Calculated properties

With DFT-HSE06, we obtain for the (100) face of tetragonal AgAlSe₄Zn₂ in I4̄2m (11.5 Å thin film) a γ_surf of 0.58 J m-2.
Calculations on Sb substituting for Nb in a sheet of HfNb2Se6 (1 in 6) with vdW-DF3-opt2 yield a near-Fermi-level density of states (DOS, window half-width ≈ 0.4 eV) of 0.412 states/eV per atom.
With r2SCAN+SOC, we obtain for a Hg substitutional on Au (Hg_Au) (next to 2 In, 4 Mg and 3 Y) in monoclinic Au₃InMg₂Y₃ in Cm (1 out of 9) (remark: doubtful: it includes the strain energy of another functional's geometry) a substitutional energy of 0.73 eV.
Calculations on an Au substitutional on Pt (Au_Pt) (site 2 of 2) in hexagonal Pt₆VW in P6̄m2 (1 out of 18) with HLE17 yield a near-Fermi-level density of states (DOS, window half-width ≈ 0.4 eV) of 0.849 states/eV per atom.
With TM, we obtain for a Sb substitutional on Cu (Sb_Cu) in tetragonal Cu₂SiTe₄ in P4̄2m (1 out of 8) a near-Fermi-level density of states (DOS, window half-width ≈ 0.4 eV) of 0.559 states/eV per atom.
Calculations on Ga substituting for Se (site 2 of 2) in SeO2 in Pmc21 (1 in 8) with HSE03 (remark: doubtful) yield a calculated maximum gap around the Fermi energy of 2.906 eV.
With DFT-r2SCAN, we obtain for the (101̄0) face of hexagonal Sc₃Si₂Zn₄ in P6̄2m (22.2 Å thin film) an average distance from each atom to its closest neighbor of 2.600 Å, a film thickness measured between the outermost atomic centers of 21.36 Å and a shortest nearest-neighbor distance of 2.494 Å.
Calculations on orthorhombic C₃NbTa₂ in Cmcm with MACE-MPA-0 (machine-learned potential) (remark: without LO-TO splitting) yield a highest phonon wavenumber at q = 0 (without LO–TO splitting) of 610 1/cm.
With DFT-PBEsol, we obtain for the (010) surface of V2CuGa in P21/m (9.4 Å film) a near-Fermi-level density of states (DOS, window half-width ≈ 0.2 eV) of 0.750 states/eV per atom.
In the lab, bulk SiC (3C, F-43m) shows a smallest direct gap of 6.0 eV (298 K). With HISS, we obtain for a free-standing 2D crystal of rhombohedral silicon carbide in R3m (N = 3 layers) a calculated minimum direct band gap of 3.077 eV and a harmonic average of the effective mass of holes over crystal directions of 1.036 m_0.
Calculations on the (10-11) surface of geikielite (MgTiO3) in R-3 (4.2 Å film) with DFT-r2SCAN yield an ionization energy of 5.61 eV.
Calculations on the (001) face of cubic Ca₃Ir₄Sn₄ in I4̄3m (8.0 Å thin film) with HSEsol (remark: doubtful: it includes the strain energy of another functional's geometry) yield a γ_surf of 1.54 J m-2.